Simulation summary

| Compound | Case | Functional | Remark | Transition-state destabilisation relative to the clean surface, both energies referenced to the gas (positive = less stable) [eV] |
|---|---|---|---|---|
| reaction AlH3(N(CH3)3)* → AlH2(N(CH3)3)* + H* on Mo(110) precovered with 2.9 (CH3)3CN per nm² | 1.75 nm² cell | RPBE//rev-vdW-DF2 | the clean surface's cell may differ in width | 2.02 |
| reaction O2* → 2 O* on Ru(10-15) precovered with 0.6 cymene per nm² | 1.69 nm² cell, cymene: p-cymene | optB88-vdW//rev-vdW-DF2 | the same calculation in rev-vdW-DF2 missed its lab check on clean surfaces' barriers; the search may have missed a lower arrangement of the layer; the clean surface's value is doubtful; the clean surface's cell may differ in width | -0.08 |